First-principles data

Q: What does r²SCAN + spin-orbit coupling give for auricupride (Cu3Au) (remark: not checked against measurements)?
A: The spin-summed Fermi surface area is 31.4 Å⁻², the ⟨vF⟩ is 10.3 ×10⁵ m/s and the g(EF), electronic density of states per atom at the Fermi level is 0.271 states/(eV atom).

Q: What does r²SCAN + spin-orbit coupling give for Ta3AlC2 (P63/mmc) (remark: not checked against measurements)?
A: The spin-summed Fermi surface area is 2.61 Å⁻², the ⟨vF⟩ is 3.95 ×10⁵ m/s and the g(EF), electronic density of states per atom at the Fermi level is 0.0565 states/(eV atom).

Task: estimate the LAK result for AlB2 (P6/mmm, #191) (remark: not checked against measurements).
Answer: spin-summed Fermi surface area 33.5 Å⁻², ⟨vF⟩ 16.1 ×10⁵ m/s and g(EF), electronic density of states per atom at the Fermi level 0.115 states/(eV atom)

Q: What does LAK give for Ni5Al3 (Cmmm) (with the a axis shorter than b) (remark: not checked against measurements)?
A: The spin-summed Fermi surface area is 24.0 Å⁻², the ⟨vF⟩ is 4.23 ×10⁵ m/s and the g(EF), electronic density of states per atom at the Fermi level is 0.465 states/(eV atom).